Computed values

| Formula | Case | Method | Remark | C_Q (e²qQ/h) of ⁶⁷Zn [MHz] |
|---|---|---|---|---|
| indium zinc oxide (amorphous, 1 In per 5 Zn) | Zn atom (bonded to 5 O; 3.54 Å from the defect) at interstitial H (charge -1; as a hydroxyl; nearest metals Zn at 2.3 Å, Zn at 2.5 Å, Zn at 2.5 Å, Zn at 2.5 Å and In at 2.8 Å) | HSE06 on r2SCAN geometries | such values missed their lab check; a learned potential made the glass; it may ionize in a larger cell; metals trap two of the electrons, and in HSE06 such forms are almost never as stable as charge +1; includes a lasting rearrangement of the glass | 12.0 |